Computed values

compound  theory  remark  result
amorphous Hf54Si24Sr11Zr11 oxide  r2SCAN+rVV10  a learned potential made the glass  density 6.688 g/cm³; Young's modulus 112 GPa; mean coordination of the cations 5.82; mean bond length 2.102 Å; formation energy -3.50 eV/atom
amorphous Te0.76As0.1Se0.08In0.06  r2SCAN+rVV10  a learned potential made the glass  density 5.637 g/cm³; Young's modulus 20.6 GPa; mean coordination 2.47; mean bond length 2.773 Å; formation energy 0.0372 eV/atom
amorphous In72Zn19Hf9 oxide  r2SCAN+rVV10  a learned potential made the glass  density 6.982 g/cm³; Young's modulus 112 GPa; mean coordination of the cations 5.44; mean bond length 2.130 Å; formation energy -1.94 eV/atom
amorphous Al0.5Si0.23La0.15Y0.12O1.61  a learned potential  -  density 3.681 g/cm³; number density 74.98 atoms/nm³; mean coordination of the cations 4.928
amorphous In0.37Ga0.29Sn0.19Zn0.15O1.52  r2SCAN+rVV10  a learned potential made the glass  density 6.191 g/cm³; Young's modulus 109 GPa; mean coordination of the cations 5.10; mean bond length 2.048 Å; formation energy -1.81 eV/atom
amorphous Te0.81In0.14Sb0.05  r2SCAN+rVV10  a learned potential made the glass  density 5.849 g/cm³; Young's modulus 20.8 GPa; mean coordination 2.73; mean bond length 2.873 Å; formation energy -0.0451 eV/atom
glassy Al34.5Hf4.5Ba2.1O51.3N7.7  r2SCAN+rVV10  a learned potential made the glass  density 4.198 g/cm³; Young's modulus 157 GPa; mean coordination of the cations 4.81; mean bond length 1.950 Å; formation energy -3.02 eV/atom
amorphous Hf0.42Al0.22La0.19Zr0.17O1.79  r2SCAN+rVV10  a learned potential made the glass  density 7.072 g/cm³; Young's modulus 136 GPa; mean coordination of the cations 6.21; mean bond length 2.158 Å; formation energy -3.63 eV/atom
amorphous Mo0.61Cu0.23Al0.16  DFT (r2SCAN)  a learned potential made the glass  density 8.651 g/cm³; mean coordination 12.6; mean bond length 2.778 Å; formation energy 0.185 eV/atom
amorphous Y55Hf45 oxynitride with 27% N  r2SCAN+rVV10  a learned potential made the glass  density 7.175 g/cm³; Young's modulus 128 GPa; mean coordination of the cations 5.90; mean bond length 2.231 Å; formation energy -3.21 eV/atom
amorphous Te0.45Ge0.3Ga0.25  r2SCAN+rVV10  a learned potential made the glass  density 5.367 g/cm³; Young's modulus 37.0 GPa; mean coordination 3.34; mean bond length 2.633 Å; formation energy -0.0928 eV/atom
amorphous hafnium aluminum oxynitride (Hf0.64Al0.36O0.781N0.693)  r2SCAN+rVV10  a learned potential made the glass  density 8.075 g/cm³; Young's modulus 158 GPa; mean coordination of the cations 5.29; mean bond length 2.047 Å; formation energy -2.57 eV/atom
amorphous In0.8Si0.13Zn0.07O1.53  r2SCAN+rVV10  a learned potential made the glass  density 6.187 g/cm³; Young's modulus 95.5 GPa; mean coordination of the cations 5.32; mean bond length 2.099 Å; formation energy -1.94 eV/atom
amorphous Se0.64Ge0.22Te0.14  r2SCAN+rVV10  a learned potential made the glass  density 4.418 g/cm³; Young's modulus 14.4 GPa; mean coordination 2.45; mean bond length 2.425 Å; formation energy -0.113 eV/atom
amorphous Ge30Sn11Se30Te29  r2SCAN+rVV10  a learned potential made the glass  density 5.201 g/cm³; Young's modulus 23.9 GPa; mean coordination 2.82; mean bond length 2.623 Å; formation energy -0.115 eV/atom
amorphous Al0.6La0.4Ox  r2SCAN+rVV10  a learned potential made the glass  density 4.700 g/cm³; Young's modulus 105 GPa; mean coordination of the cations 5.47; mean bond length 2.174 Å; formation energy -3.48 eV/atom
amorphous Si0.5Al0.25Y0.25O1.75  r2SCAN+rVV10  a learned potential made the glass  density 3.291 g/cm³; Young's modulus 92.2 GPa; mean coordination of the cations 4.73; mean bond length 1.909 Å; formation energy -3.24 eV/atom
amorphous As0.48Se0.46Ge0.06  a learned potential  -  density 4.266 g/cm³; number density 33.52 atoms/nm³; mean coordination 2.613
amorphous Si0.46Ge0.22Al0.16Zr0.16O1.92  r2SCAN+rVV10  a learned potential made the glass  density 3.054 g/cm³; Young's modulus 61.4 GPa; mean coordination of the cations 4.23; mean bond length 1.750 Å; formation energy -2.78 eV/atom
amorphous Te0.85Ga0.15  a learned potential  -  density 5.556 g/cm³; number density 28.13 atoms/nm³; mean coordination 2.607
amorphous Sn0.66Al0.34O1.83  r2SCAN+rVV10  a learned potential made the glass  density 5.663 g/cm³; Young's modulus 139 GPa; mean coordination of the cations 5.55; mean bond length 1.997 Å; formation energy -2.18 eV/atom
amorphous Ta0.71Si0.24Al0.05O2.33  r2SCAN+rVV10  a learned potential made the glass  density 5.953 g/cm³; Young's modulus 77.0 GPa; mean coordination of the cations 5.08; mean bond length 1.876 Å; formation energy -3.00 eV/atom
amorphous Zn0.69In0.2Ga0.06Si0.05O1.18  r2SCAN+rVV10  a learned potential made the glass  density 5.655 g/cm³; Young's modulus 92.3 GPa; mean coordination of the cations 4.42; mean bond length 2.003 Å; formation energy -1.71 eV/atom
amorphous silicon calcium oxynitride (Si0.89Ca0.11O0.598N0.861)  r2SCAN+rVV10  a learned potential made the glass  density 2.855 g/cm³; Young's modulus 164 GPa; mean coordination of the cations 4.20; mean bond length 1.821 Å; formation energy -1.82 eV/atom
amorphous Fe0.58B0.24Co0.18  DFT (r2SCAN)  a learned potential made the glass  density 7.477 g/cm³; mean coordination 12.1; mean bond length 2.438 Å; formation energy -0.00940 eV/atom
amorphous silicon oxynitride (SiO1.333N0.444)  r2SCAN+rVV10  a learned potential made the glass  density 2.400 g/cm³; Young's modulus 94.4 GPa; mean coordination of the cations 3.98; mean bond length 1.661 Å; formation energy -2.37 eV/atom
amorphous Al0.71B0.29Ox  r2SCAN+rVV10  a learned potential made the glass  density 2.921 g/cm³; Young's modulus 142 GPa; mean coordination of the cations 4.30; mean bond length 1.729 Å; formation energy -3.01 eV/atom
amorphous SnInZnOx (Sn:In:Zn = 57:35:8)  r2SCAN+rVV10  a learned potential made the glass  density 6.605 g/cm³; Young's modulus 111 GPa; mean coordination of the cations 5.68; mean bond length 2.094 Å; formation energy -1.75 eV/atom
amorphous Ge21Sb13Te66  r2SCAN+rVV10  a learned potential made the glass  density 5.572 g/cm³; Young's modulus 20.9 GPa; mean coordination 2.67; mean bond length 2.758 Å; formation energy 0.0406 eV/atom
amorphous aluminum yttrium hafnium oxynitride (Al0.57Y0.33Hf0.1O1.089N0.307)  r2SCAN+rVV10  a learned potential made the glass  density 4.711 g/cm³; Young's modulus 143 GPa; mean coordination of the cations 5.12; mean bond length 2.068 Å; formation energy -3.02 eV/atom
amorphous Zn55Ga26Sn19 oxide  r2SCAN+rVV10  a learned potential made the glass  density 5.741 g/cm³; Young's modulus 105 GPa; mean coordination of the cations 4.63; mean bond length 1.985 Å; formation energy -1.74 eV/atom
amorphous magnesium silicon oxynitride (Mg0.5Si0.5O0.782N0.479)  a learned potential  -  density 2.831 g/cm³; number density 84.87 atoms/nm³; mean coordination of the cations 4.403